Within r2SCAN+rVV10, B on Sb's site in Al2SbAs in P-4m2 (an ordered alloy) is found to have a net atomic charge of B from Bader analysis, defect charge state -1 of -2.73 e and a net atomic charge of B from Bader analysis, defect charge state -2 of -2.98 e.